First-principles data

BaTl4 in C2/m, #12 (structure optimized with r2SCAN, axes chosen so that a > c > b) was studied in GGA-PBEsol, where its ⟨vF⟩ equals 5.87 ×10⁵ m/s.
Within LAK, YMgZn in P-62m (r2SCAN structure) is found to have a ⟨vF⟩ of 4.31 ×10⁵ m/s.
Within r²SCAN, thiospinel CuIr2S4 in Fd-3m (r2SCAN structure) is found to have a ⟨vF⟩ of 2.59 ×10⁵ m/s.
LaPdAs in P63/mmc (r2SCAN structure) was studied in LAK (remark: its Fermi surface is small, so slight doping could change this greatly), where its ⟨vF⟩ equals 3.45 ×10⁵ m/s.